{"compound": "orthorhombic ordered PbHf0.5Zr0.5O3", "space_group": "Imm2", "method": "DFT (r2SCAN)", "remark": "doubtful: the cell and its end members may not have kept one structure", "PbZrO3–PbHfO3 mixing energy (Amm2 endmembers as reference) [meV/atom]": 0.153}